Calculated properties

ωB97X-D3(BJ) run on transition structure for gas-phase silyl-group transfer between MoOF₄ and Si₂Cl₆ to form MoO(SiCl₃)F₃ and SiCl₃F, singlet pathway finished: breaking Mo–F bond length = 2.21 Å, Mayer bond index of the breaking Mo···F bond = 0.26, length of the Si-Si bond being cleaved = 2.63 Å, Mayer bond order of the breaking Si-Si bond = 0.56, r_Mo–Si (forming bond) = 3.13 Å, Mayer bond index for the forming Mo-Si bond = 0.27
ωB97X-D3(BJ) run on post-reaction complex of the ligand exchange MoF₅ + BCl₃ → MoClF₄ + BCl₂F in the gas phase, multiplicity: doublet finished: d(Mo–F) for the bond broken by the reaction = 2.46 Å, Mo-F Mayer bond order (bond broken by the reaction) = 0.14, d(B–Cl) for the bond broken by the reaction = 3.16 Å, B-Cl Mayer bond order (bond broken by the reaction) = 0.04, separation of the molybdenum and chlorine atoms between which the reaction forms a bond = 2.30 Å, MBO(Mo–Cl) for the bond formed during the reaction = 1.07